Crystal  Symmetry  System  Method  Result
InHfZr4N4  Cm, monoclinic  -  r2SCAN meta-GGA  near-Fermi-level density of states (DOS, window half-width ≈ 0.4 eV) 0.472 states/eV per atom; mixing energy relative to InHf5N4 and InZr5N4 in the C2/m structure -8.869 meV atom⁻¹
LaNiRhSn2  P4/nmm, tetragonal  neutral Rh vacancy, 30-atom cell  r²SCAN+rVV10  near-Fermi-level density of states (DOS, window half-width ≈ 0.4 eV) 0.550 states/eV per atom
Sc2AsSe  P63/mmc  -  DFT-LDA  near-Fermi-level density of states (DOS, window half-width ≈ 0.4 eV) 0.442 states/eV per atom
CoNi7  Fm-3m, cubic  neutral Ni vacancy (next to 2 Co and 10 Ni), 32-atom cell  GAM  near-Fermi-level density of states (DOS, window half-width ≈ 0.4 eV) 1.433 states/eV per atom; spin polarization near E_F -79.02 %; total magnetization of the cell 25.75 Bohr magnetons; largest local spin magnetic moment μ_spin 1.942 Bohr magnetons
IrRhGe4  I41/amd  -  DFT-LDA  near-Fermi-level density of states (DOS, window half-width ≈ 0.4 eV) 0.424 states/eV per atom
MgY6Ru5  C2/m, monoclinic  -  DFT (PBEsol)  near-Fermi-level density of states (DOS, window half-width ≈ 0.4 eV) 0.636 states/eV per atom
Co2AuSe4  I41/amd, tetragonal  -  r2SCAN meta-GGA  near-Fermi-level density of states (DOS, window half-width ≈ 0.4 eV) 0.409 states/eV per atom
Nb6AlGa  Pm-3, cubic  -  DFT (PBEsol)  near-Fermi-level density of states (DOS, window half-width ≈ 0.4 eV) 1.243 states/eV per atom
WTiO4  I-4m2, tetragonal  F substitutional on O (next to 2 Ti and 1 W), 12.5% F  HSE06 hybrid DFT  near-Fermi-level density of states (DOS, window half-width ≈ 0.4 eV) 0.098 states/eV per atom
NbCr2Pd9  P4/mmm, tetragonal  -  EV93  near-Fermi-level density of states (DOS, window half-width ≈ 0.4 eV) 0.852 states/eV per atom; spin polarization near E_F 51.00 %; largest local spin magnetic moment μ_spin 3.206 Bohr magnetons
SrRhCoO6  P312, trigonal  neutral Sr self-interstitial, 27-atom cell  DFT (PBEsol)  near-Fermi-level density of states (DOS, window half-width ≈ 0.4 eV) 0.673 states/eV per atom; spin polarization near E_F -17.59 %; total magnetization of the cell 3.671 Bohr magnetons; largest local spin magnetic moment μ_spin 0.631 Bohr magnetons
TiMoSe2Te2  P3m1, trigonal  P substitutional on Se (site 4 of 4), 1 in 12  DFT-LDA  near-Fermi-level density of states (DOS, window half-width ≈ 0.4 eV) 0.554 states/eV per atom